Calculated properties

Q: What does HISS give for V_O–N complex near the a-SiO2/a-InGaZnO4 interface (0.8 Å deep in a-InGaZnO4, measured from interface 1) (remark: one site in one model; the glass itself may hold the carrier; the same calculation in HSE06 missed its lab check)?
A: The (0/-1) charge transition level above the a-InGaZnO4 VBM is 2.79 eV.